First-principles data

Ba2CuAsO (P21/m) was studied in r²SCAN+rVV10, where its band-gap shift per unit pressure equals -11.4 meV/GPa, its calculated change in band gap per unit volumetric strain equals 0.64 eV, its calculated logarithmic volume derivative of the minimum direct bandgap equals 0.64 eV and its inverse volume compressibility equals 55.8 GPa.

FeMgTeO<sub>6</sub> (P312, #149) was studied in r²SCAN+U, where its band-gap shift per unit pressure equals -7.6 meV/GPa, its calculated change in band gap per unit volumetric strain equals 0.87 eV, its calculated logarithmic volume derivative of the minimum direct bandgap equals 0.33 eV, its d(log moment)/d(log volume) equals 0.21 and its inverse volume compressibility equals 115 GPa.

Within r2SCAN, Dy3BeCrS7 (P63) (remark: 4f levels left out; 4f moments left out) is found to have a band-gap shift per unit pressure of -44.9 meV/GPa, a calculated change in band gap per unit volumetric strain of 2.77 eV, a calculated logarithmic volume derivative of the minimum direct bandgap of 2.60 eV, a d(log moment)/d(log volume) of 0.20 and an inverse volume compressibility of 61.8 GPa.

Within r2SCAN, AcSeF (P6<sub>3</sub>/mmc, #194) is found to have a band-gap shift per unit pressure of -34.2 meV/GPa, a calculated change in band gap per unit volumetric strain of 2.59 eV, a calculated logarithmic volume derivative of the minimum direct bandgap of 2.59 eV and an inverse volume compressibility of 75.7 GPa.

V<sub>2</sub>Bi<sub>3</sub>NaO<sub>10</sub> (P1, #1) was studied in r2SCAN, where its band-gap shift per unit pressure equals -11.2 meV/GPa, its calculated change in band gap per unit volumetric strain equals 0.47 eV, its calculated logarithmic volume derivative of the minimum direct bandgap equals -0.06 eV and its inverse volume compressibility equals 42.3 GPa.

Within r²SCAN+rVV10, BiGaBa<sub>2</sub>O (P2<sub>1</sub>/m, #11) is found to have a band-gap shift per unit pressure of -23.0 meV/GPa, a calculated change in band gap per unit volumetric strain of 0.81 eV, a calculated logarithmic volume derivative of the minimum direct bandgap of 1.03 eV and an inverse volume compressibility of 35.4 GPa.

Within r2SCAN, Bi<sub>4</sub>Ni<sub>4</sub>Zr<sub>2</sub>Hf (I-42m, #121) is found to have a band-gap shift per unit pressure of 16.4 meV/GPa, a calculated change in band gap per unit volumetric strain of -1.73 eV and an inverse volume compressibility of 105 GPa.

Within r²SCAN+rVV10, C<sub>2</sub>H<sub>5</sub>CuINS (P31c, #159) is found to have a band-gap shift per unit pressure of -107 meV/GPa, a calculated change in band gap per unit volumetric strain of 1.87 eV, a calculated logarithmic volume derivative of the minimum direct bandgap of 1.87 eV and an inverse volume compressibility of 17.4 GPa.